Calculated properties

- Sc-Co compound Sc5Co2 (space group C2/c), (30-1) facet, non-spin-polarized: r²SCAN work function 3.12 eV
- Sr-Pt-Zn compound Sr3PtZn3 (space group C2/m), (20-1) facet: r²SCAN work function 2.34 eV
- Ge6N8Sr(110) slab (space group Imm2): r²SCAN surface energy per unit area 1.49 J m-2
- LaRh3P (lanthanum rhodium phosphide) (space group I4mm), (100) facet: r²SCAN surface energy per unit area 1.55 J m-2